## niobium carbide in Fm-3m, #225, vacancy-mediated Mn diffusion, at a C lattice site with a paired C vacancy, rich limits bounded by the pure elements or by spontaneously forming vacancies, no competing compounds included
r2SCAN meta-GGA results
remark: this method missed its lab check; diffusion in real samples may be far faster
diffusion activation energy at the equilibrium vacancy concentration under Nb-rich conditions: 1.88 eV
diffusion activation energy at the equilibrium vacancy concentration under C-rich conditions: 1.95 eV

## amorphous In-Zn oxide (In:Zn = 2:1), In atom (bonded to 5 O; to 6 O without the defect; 2.59 Å from the defect) at an O vacancy holding two H (charge +2; as one H on metal and a hydroxyl; the missing O was bonded to 2 In and 2 Zn; nearest metals Zn at 2.2 Å, In at 2.2 Å, Zn at 2.3 Å, In at 2.6 Å and In at 2.9 Å)
r2SCAN meta-GGA results
remark: such values missed their lab check, which had only other elements; a learned potential made the glass; includes a lasting rearrangement of the glass; the sign means little, as η is near 1
quadrupole coupling constant C_Q of ¹¹⁵In: -240 MHz
quadrupole asymmetry parameter η: 0.99

## Ge4 S1 Se3 in P-1, #2, Ti_Ge defect, an ordered alloy, on the 2i site with 1 S + 2 Se neighbours at a mean 2.53 Å, with chemical potentials relative to the elements of 0 eV for Ti and 0 eV for Ge
r2SCAN+rVV10 with HSE06 band edges results
remark: the defect may not keep this charge in a larger cell; not checked against measurements
defect formation energy ΔHD,q (q = -2, EF = EV): 1.42 eV

## a-Al2O3/bixbyite In2O3(001), O vacancy (charge 0; 1.9 Å into the amorphous Al2O3 from the interface; nearest its centre are Al at 1.5 Å, Al at 1.8 Å and O at 2.2 Å) in a stack
PBEsol on HSE06 geometries results
remark: atoms' shifts narrowly missed their lab check; one small model of the interface
defect-induced ΔEB(O 1s) (initial state, one atom 2.8 Å from the defect center, higher of 2 distinct values there): 0.26 eV
change in initial-state O 1s binding energy caused by the defect at one atom 2.9 Å from its centre: 0.51 eV
change in initial-state O 1s binding energy caused by the defect at one atom 3.0 Å from its centre: -0.03 eV
change in initial-state Al 2p binding energy caused by the defect at one atom 3.2 Å from its centre: 0.05 eV
change in initial-state O 1s binding energy caused by the defect at one atom 3.2 Å from its centre: -0.34 eV
change in initial-state Al 2p binding energy caused by the defect at one atom 3.3 Å from its centre: 0.28 eV

## N_O defect in a-In-Ga-O (In/Ga = 1/5), site-averaged value
HSE06 hybrid DFT results
remark: a learned potential made the glass; not checked against measurements, and a related check on crystals missed; a single hole may be bound too weakly
effective correlation energy U: 0.15 eV

## a-GaZnO (Ga:Zn = 2:1), O atom (bonded to 3 Ga; to 2 Ga and 1 Zn without the defect; 3.62 Å from the defect) at an O vacancy (charge +2; the missing O was bonded to 2 Ga and 1 Zn; nearest metals Zn at 1.7 Å, Ga at 2.2 Å, Ga at 2.6 Å, Ga at 3.1 Å and Zn at 3.1 Å)
LAK on r2SCAN geometries results
remark: such values missed their lab check; a learned potential made the glass; includes a lasting rearrangement of the glass
NQCC C_Q for ¹⁷O: 5.29 MHz

## pristine GaN (10-10) facet, surface N atom (bonded to 3 Ga, and to Ta of the adsorbate; 0.1 Å above the adsorbate-free surface's top heavy atom; one of 2 alike) beside intact adsorbed TaCl5, θ = 1.01 nm⁻²
r2SCAN on r2SCAN+rVV10 geometries results
remark: partly dissociated, with a bond stretched by over 18%
Bader charge on N in the ground state: -1.54 e
final-state Bader charge of N, including the core-hole charge: -1.32 e

## the gas-phase protolysis MoOCl4 + CH3SH → MoO(CH3S)Cl3 + HCl
ωB97M-V//ωB97X-D3(BJ) results
Eckart tunnelling correction κ for the highest-energy TS at 100 °C: 1.4
Eckart tunnelling correction κ for the highest-energy TS at 200 °C: 1.2
Eckart tunnelling correction κ for the highest-energy TS at 300 °C: 1.2
Eckart tunnelling correction κ for the highest-energy TS at 400 °C: 1.1